| crystal | space group | method | N(E) within ~0.2 eV of E$_F$ [states/eV per atom] |
|---|---|---|---|
| VW2 | P21/m | DFT (PBEsol) | 0.579 |
| WFe$_3$Si$_2$ (tungsten iron silicide) | P4/mmm | DFT (r2SCAN) | 0.401 |